DFT results

[transition-state theory on ωB97M-V//r2SCAN+rVV10] non-crystalline Si3N4 with 4.3 surface NH2 and 4.3 surface NH per square nanometer, (cyclopentadienyl)tris(dimethylamido)hafnium adsorbed on a full inhibitor layer of pivalic acid (bound by tBuCOOH + NH2* → C5H9O2* + NH3; 3.4 per nm²), 1.16 nm² cell (remark: not checked against measurements; one patch of a glass that a learned potential made; the slab has a lower form; with estimated vibrations): Arrhenius activation energy E_a,des for desorption of the intact molecule, T = 250 °C = 0.76 eV, log10(k_des/s⁻¹) for molecular desorption at 150 °C = 10.0, log10(k_des/s⁻¹) for molecular desorption at 250 °C = 11.8, log10(k_des/s⁻¹) for molecular desorption at 350 °C = 12.9
[transition-state theory on HSE06-D3(BJ)//r2SCAN+rVV10] amorphous SiO2 surface bearing 4.1 OH groups per nm², bis(ethylcyclopentadienyl)ruthenium adsorbed on a full inhibitor layer of trimethoxy(propyl)silane (bound by Si(nPr)(OMe)3 + H* → SiC5H13O2* + CH4O; 2.8 per nm²), 1.45 nm² cell (remark: not checked against measurements; one patch of a glass that a learned potential made; the slab has a lower form; with estimated vibrations): Arrhenius activation energy E_a,des for desorption of the intact molecule, T = 250 °C = 0.54 eV, log10(k_des/s⁻¹) for molecular desorption at 150 °C = 11.8, log10(k_des/s⁻¹) for molecular desorption at 250 °C = 13.0
[transition-state theory on rev-vdW-DF2//r2SCAN+rVV10] bare W(110), bis(cyclopentadienyl)dimethylhafnium adsorbed on a full inhibitor layer of pyridine (bound by pyridine → C5H4N* + ½ H2; 4.7 per nm²), less one molecule per cell,, 1.48 nm² cell (remark: not checked against measurements; with estimated vibrations): Arrhenius activation energy E_a,des for desorption of the intact molecule, T = 250 °C = 0.93 eV, log10(k_des/s⁻¹) for molecular desorption at 150 °C = 6.7, log10(k_des/s⁻¹) for molecular desorption at 250 °C = 8.9, log10(k_des/s⁻¹) for molecular desorption at 350 °C = 10.3
[transition-state theory on rev-vdW-DF2//r2SCAN+rVV10] bare ruthenium(0001), tetrakis(ethylmethylamido)hafnium adsorbed on a full inhibitor layer of (dimethylamino)trimethylsilane (bound by SiMe3(NMe2) → SiC5H14N* + ½ H2; 1.9 per nm²), less one molecule per cell,, 1.57 nm² cell (remark: not checked against measurements; the inhibitors move aside, over an unknown barrier; with estimated vibrations): Arrhenius activation energy E_a,des for desorption of the intact molecule, T = 250 °C = 2.25 eV, log10(k_des/s⁻¹) for molecular desorption at 150 °C = -3.0, log10(k_des/s⁻¹) for molecular desorption at 250 °C = 2.2, log10(k_des/s⁻¹) for molecular desorption at 350 °C = 5.6